Simulation summary

amorphous Ga-Zn-O with Ga:Zn = 2:1, O atom (neighbours Ga at 1.88 Å (which has 4 O), Ga at 1.91 Å (4 O), Ga at 1.93 Å (3 O); 2.57 Å from the defect) at an O vacancy (charge +1; the missing O was bonded to 2 Ga and 1 Zn; nearest metals Zn at 1.9 Å, Ga at 1.9 Å, Ga at 2.5 Å, Ga at 3.1 Å and Ga at 3.2 Å)
functional: DFT (r2SCAN)
remark: not checked against measurements; a learned potential made the glass; this form is never the stable one in HSE06
Fermi contact coupling A_iso of ¹⁷O: -117 MHz
¹⁷O hyperfine coupling Axx (smallest-magnitude principal value): -103 MHz
¹⁷O hyperfine principal value (intermediate in magnitude): -104 MHz
principal ¹⁷O HFCC (largest in magnitude): -143 MHz

the reaction SiH3CH2CHCH2* → CH2CHCH2* + SiH3* on Ni/Si-terminated NiSi(111)
functional: rev-vdW-DF2
remark: not checked against measurements
reaction energy E_rxn, non-interacting separate adsorbates: -1.02 eV

[ScCl2(H2O)5]⁺ dissolved in water, pentagonal-bipyramidal environment, total spin 0
functional: ωB97M-V/SMD//B3LYP-D4 with 12 explicit outer waters
total IAO charge on the outer water molecules: 0.52 e

the reaction Mo((CH3)3CNH)(NH)* → Mo((CH3)3CNH2)N* on Mo/N-terminated β-Mo2N(001)
functional: r2SCAN+rVV10//rev-vdW-DF2
remark: the same calculation in rev-vdW-DF2 missed its lab check
activation energy from the adsorbed reactant: 2.51 eV

transition state of the gas-phase ligand exchange Co(tmeda)Cl2 + Si2H6 → CoH(tmeda)Cl + SiH3SiH2Cl, quartet path; tmeda: tetramethylethylenediamine
functional: ωB97X-D3(BJ)
imag. freq. (abs. value): 143 cm-1
Co–Si bond length (additional bond between the reactants): 2.96 angstrom
Co-Si MBO (additional reactant–reactant bond): 0.17
total Hirshfeld charge of the reactant 1 fragment: 0.19 e
summed atomic spin populations Σρ_spin of the reactant 1 fragment: 2.91

gaseous Te(NH2)2, name: diamidotellurium
functional: ωB97X-D3(BJ)
E_ZPE: 1.419 eV
harmonic frequency of the softest vibrational mode: 216 cm-1
largest harmonic wavenumber: 3679 cm-1

BaMgSi [P4/nmm], r2SCAN structure
functional: LAK + Boltzmann transport with a constant relaxation time
remark: the same calculation in r2SCAN missed its lab check on Hall coefficients for a constant mean free path; its Fermi surface is small, so slight doping could change this greatly; the mean Hall coefficient's sign depends on the scattering that is assumed; so anisotropic that a polycrystal's value can lie far from the mean
ordinary Hall effect (OHE) coefficient in a weak a-axis magnetic field at 295 K (negative for electrons): -43.4 ×10⁻¹⁰ m³/C
normal Hall coefficient at 295 K in a weak magnetic field parallel to c (negative for n-type conduction): -60.6 ×10⁻¹⁰ m³/C
295 K ordinary Hall coeff. (low field, avg. over directions, − for electrons, + for holes): -49.1 ×10⁻¹⁰ m³/C

amorphous oxide with a metal composition of In:Ga:Zn = 1:2:1, Zn atom (bonded to 4 O; 2.49 Å from the defect) at an O vacancy holding two H (charge +2; as one H on metal and a hydroxyl; the missing O was bonded to 1 In, 2 Ga and 1 Zn; nearest metals Zn at 1.8 Å, In at 2.0 Å, Ga at 2.4 Å, Ga at 2.8 Å and Ga at 3.2 Å)
functional: DFT (r2SCAN)
remark: not checked against measurements; a learned potential made the glass; includes a lasting rearrangement of the glass; without the cell's charged background, about 0.2 eV higher per unit of positive charge; with the core hole its sign may differ
initial-state zinc 1s core-electron binding energy minus its mean value in the film without defects: 0.51 eV
Zn 1s binding energy shift in the initial-state approximation, relative to the same atom without the defect: 0.50 eV

gaseous NH, name: imidogen
functional: ωB97M-V without VV10//ωB97X-D3(BJ)
remark: not checked against measurements
rotationally averaged electronic polarisability in the static limit: 1.48 Å^3

cubic C [Fd-3m], substitutional Mg impurity, charge state -2, free-carrier scattering neglected
functional: PBEsol (partly with r2SCAN force constants) + T-matrix and Boltzmann transport
remark: the same calculation in r2SCAN missed its lab check on dopants that give free carriers; from a small supercell, whose images affect the defect strongly
concentration of defects at which the phonon thermal conductivity at 300 K falls by 10%: 1.6e+18 cm⁻³
concentration of defects at which the phonon thermal conductivity at 300 K falls by 50%: 2.5e+19 cm⁻³

amorphous Ga-Zn-O with Ga:Zn = 1:2, Zn atom (neighbours O at 1.92, 1.97, 2.03 and 2.03 Å; nearest metal Zn at 2.85 Å; 5.23 Å from the defect) at an O vacancy (charge +1; the missing O was bonded to 1 Ga and 3 Zn; nearest metals Ga at 2.0 Å, Zn at 2.2 Å, Zn at 2.3 Å, Zn at 2.7 Å and Zn at 3.3 Å)
functional: LAK on r2SCAN geometries
remark: not checked against measurements; a learned potential made the glass; the isotropic part lacks core polarization; this form is never the stable one in HSE06
isotropic ⁶⁷Zn hyperfine coupling constant: 7.5 MHz
smallest-magnitude principal value of the ⁶⁷Zn hyperfine tensor: 7.2 MHz
zinc-67 principal hyperfine parameter A of intermediate magnitude: 7.3 MHz
largest-magnitude principal component of the zinc-67 hyperfine interaction: 8.0 MHz

isolated nitrogen adatom on an unsupported 2H-MoSe2 monolayer
functional: hybrid DFT (HSE06)
remark: the same atoms are lower as another defect; such sites, shapes and spins missed their lab check
Bader (QTAIM) charge of the N atom, q = 0: -0.98 e
total spin magnetisation (q = -1): 0.0 μ_B
nearest-neighbour N–Se distance in charge state -1: 1.64 angstrom
vertical distance of N above the outermost atomic plane, charge -1: 1.64 angstrom
Bader (QTAIM) charge of the N atom, q = -1: -0.98 e

gas-phase dissociative ionization e⁻ + SnH2(NHMe2) → SnH(NHMe2)⁺ + H + 2 e⁻
functional: r2SCAN-D4//ωB97X-D3(BJ)
remark: not checked against measurements
thermochemical onset at 0 K: 8.74 eV

adsorbate-free W(110), surface W atom (bonded to 10 W, and to Si of the adsorbate; level with the adsorbate-free surface's top heavy atom) beside reacted SiF4 (split into F3Si (on W) and F (on W)), 0.88 nm⁻² coverage
functional: r2SCAN ΔSCF on r2SCAN+rVV10 geometries
remark: its lab check passed, but had no case like this; other products may be lower
W 4f7/2 core-electron binding energy (CEBE) from EF on a scale anchored to one measured line: 30.85 eV
W 4f7/2 binding energy shift relative to the substrate peak: -0.54 eV
W 4f7/2 core-level shift excluding final-state screening, relative to the same line of the substrate: -0.47 eV
W 4f7/2 XPS shift due to final-state effects, measured from the substrate's own peak: -0.07 eV

bare TiN(100), reaction HfCp2Me2 → C12H15Hf* + H* (by C-H scission, with the H going to the surface's N; HfCp2Me2 = bis(cyclopentadienyl)dimethylhafnium), 1.16 nm² cell
functional: r2SCAN+rVV10
remark: not checked against measurements
E(adsorbed products) − E(separated reactants): -0.28 eV

Ru (hcp) bicrystal with a (33-62) symmetric tilt boundary, rotation axis [1-100]
functional: RPBE
remark: not checked against measurements
work of separation: 4.43 J/m²

YPdSn [Pnma], r2SCAN structure, axes b < a < c
functional: LAK
product of bulk resistivity and electron mean free path for current along a, with constant mean free path: 19.7 ×10⁻¹⁶ Ω m²
ρλ along the b axis at constant λ: 14.2 ×10⁻¹⁶ Ω m²
ρλ along the c axis at constant λ: 25.8 ×10⁻¹⁶ Ω m²
constant-mean-free-path ρλ (harmonic mean over the three principal axes): 18.8 ×10⁻¹⁶ Ω m²

gas-phase reaction AlHMe2 → AlMe + CH4
functional: CCSD(T)//PBE0-D3(BJ)
remark: not checked against measurements
one-step activation enthalpy at 298 K: 305.7 kJ mol⁻¹

amorphous Ta2O5 with 4.7 OH per nm², reaction O-H* + MoOF4 → O-MoF4(OH)*, 1.27 nm² cell, gas at 10 Pa
functional: transition-state theory on HSE06-D3(BJ)//r2SCAN+rVV10
remark: r2SCAN+rVV10 missed its lab check on sticking probabilities; a lower path may exist; a proton moves first, over the path's highest saddle; includes a surface proton's move; one patch of a glass that a learned potential made; other bonds change too; the slab has a lower form
log10 of the surface reaction rate constant relative to the adsorbed state, k in s⁻¹, T = 250 °C: 9.3

clean Si(001)-2×1, band of the scissor of SiH2 bonded to two Ge (one mode per cell) at the reacting site after the step SiH2(g) → SiH2* (at the two atoms of one dimer (bare Ge and bare Ge)), 2.4 nm² cell
functional: r2SCAN+rVV10
remark: the product may have lower forms
vibrational frequency in the harmonic approximation: 882 cm-1
harmonic wavenumber with deuterium substituted for hydrogen: 643 cm-1

gas-phase reaction AsMe2(NHtBu) → AsMe2 + NHtBu
functional: a collision-limit estimate on PBE0-D3(BJ)
remark: not checked against measurements
log10(k∞,max/s⁻¹) at 200 °C: -8.3
log10(k∞,max/s⁻¹) at 300 °C: -3.4
log10(k∞,max/s⁻¹) at 400 °C: 0.1

PF2O adsorbed on Mo(110)
functional: optB88-vdW//rev-vdW-DF2
remark: the same calculation in rev-vdW-DF2 missed its lab check
E_f (vs. H2O(g), PH3(g), HF(g), H2(g)): -3.83 eV

CH3C(CH)OH on Al/Co-terminated CoAl(110)
functional: r2SCAN+rVV10//rev-vdW-DF2
remark: the same calculation in rev-vdW-DF2 missed its lab check; the slab's lower magnetic state isn't used
formation energy relative to CH4(g), H2O(g) and H2(g): 2.35 eV

amorphous Si2N2O with 1.7 NH2, 3.4 OH and 3.4 NH per nm², reaction N-H* + MoCl5 → N-MoCl4* + HCl at a full inhibitor layer of (dimethylamino)trimethylsilane (bound by SiMe3(NMe2) + H* → SiC3H9* + C2H7N; 2.5 per nm²), less one molecule per cell,, 1.18 nm² cell, gas at 10 Pa
functional: transition-state theory on optB88-vdW//r2SCAN+rVV10
remark: not checked against measurements; its edge-sharing tetrahedra may be unusually reactive; one patch of a glass that a learned potential made; the slab has a lower form; with estimated vibrations
log10 of the surface reaction rate constant relative to the adsorbed state, k in s⁻¹, T = 400 °C: 4.0